## Ti2S3O (No. 38), uniaxial [010] strain of +1.6%
r²SCAN results
remark: doubtful: it includes the strain energy of another functional's geometry
elastic strain energy: -0.259 meV/atom